pristine molybdenum (110) substrate, surface Mo atom (bonded to 10 Mo, and to Cl and Hf of the adsorbate; 0.1 Å above the adsorbate-free surface's top heavy atom; one of 4 alike) beside intact adsorbed HfCl4, coverage 0.89 per nm²; RPBE ΔSCF on r2SCAN+rVV10 geometries (remark: its lab check passed, but had no case like this); Mo 3d5/2 core-electron binding energy (CEBE) from EF on a scale anchored to one measured line: 227.76 eV; XPS chemical shift of Mo 3d5/2 from the substrate component: -0.14 eV